Simulation summary

Calculations on the (100) surface of LuVO3 [Pnma] (ending in 2 O over Lu) with r²SCAN+U yield a local magnetic moment of the topmost V atoms of 1.44 μB.
Calculations on N interstitial migration in zinc-blende ZnSe [#216] (1+ charge state, unpaired electrons: 2) with HSE06 (remark: If the spin changes on the way, to 0 unpaired electrons, the barrier in r2SCAN could be as low as 0.99 eV; If the spin changes on the way, to 0 unpaired electrons, the barrier in HSE06 could be as low as 1.06 eV; In r2SCAN, in the smaller cell, this record's own spin lies at only 0.99 eV at the highest saddle of the path with 0 unpaired electrons) yield a barrier to long-range migration in three dimensions of 1.35 eV.
With HSE06, we obtain for a nearest-neighbor $\mathrm{V_{O}}$–$\mathrm{H_{i}}$ pair in ordered Hf$_{0.5}$Zr$_{0.5}$O$_{2}$ [#7] (compositionally ordered alloy) (remark: the atom fills the vacancy) a metastable ε(+/2+) − E$_{v}$ of 1.18 eV, a metastable E$_{c}$ − ε(+/2+) of 4.41 eV, a metastable ε(0/+) − E$_{v}$ of 5.00 eV, a metastable E$_{c}$ − ε(0/+) of 0.59 eV, a metastable ε(-/0) − E$_{v}$ of 4.81 eV and a metastable E$_{c}$ − ε(-/0) of 0.77 eV.
Calculations on Eu on La's site in La3AgO6 [P2/m] (site 2n at 0.39 0.5 0.23) with r²SCAN with HSE06 band edges (remark: further charges may be stable) yield an ε(0/+) − E$_{v}$ of 0.63 eV and an E$_{c}$ − ε(0/+) of 1.83 eV.
Calculations on an excess electron self-trapped as a small polaron in BaSi(PO$_{4}$)$_{2}$ [#12] with r²SCAN yield a self-trapping energy E$_{ST}$ of 0.07 eV, a level depth from the CBM (E$_{CBM}$ − E) of 0.87 eV and a distortion energy E$_{dist}$ of 0.80 eV.
With r²SCAN+rVV10, we obtain for a (010)-oriented Ag$_{2}$SnTeS$_{2}$ surface [#36] (terminated by 2 Ag, with 2 S beneath) a Δz of surface Ag (positive away from the slab center) of -0.91 Å.
Calculations on the (103) surface of CuBS2 [I-42d] (ending in S over B, from the bulk band edges) with HSE06 yield an ionization energy of 6.8 eV.
With r²SCAN, we obtain for a (001)-oriented CuMg$_{2}$O$_{3}$ surface [#12] (Mg-terminated, with O beneath) a surface energy σ of 1.1 J/m².